When NbWMoC3 in P-6m2 (ordered P-6m2 structure with 14% unlike-atom pairs) is calculated with PBEsol, the V/N is 10.5 Å3/atom.
We ran PBEsol on Be2Mn in P6_3/mmc ((0001) plane strained biaxially by +1.6%) and found that its V/N is 8.5 Å3/atom.